With r2SCAN+D3(BJ)-ATM, we obtain for the neutral Ca vacancy in BaCaZnS3 (Cmcm) (pure-element reservoirs, 36-atom supercell) a formation enthalpy of 7.94 eV.
Calculations on the neutral Au vacancy in BaMgAu2Ga (I-4m2) (pure-element reservoirs, 25-atom supercell) with optB88-vdW (remark: doubtful: it includes the strain energy of another functional's geometry) yield a formation enthalpy of 1.47 eV.
With DFT-HSE06, we obtain for neutral antisite Ca on the Sn sublattice in CaLaAuSn (F-43m) (pure-element reservoirs, 32-atom supercell) (remark: doubtful: it includes the strain energy of another functional's geometry) a formation enthalpy of 2.00 eV.
Calculations on the neutral Sc vacancy (site 2 of 3) in ordered Sc0.75In0.25N (Cmmm) (pure-element reservoirs, 32-atom supercell) with SevenNet-l3i5 (machine-learned potential) yield a formation enthalpy of 7.21 eV.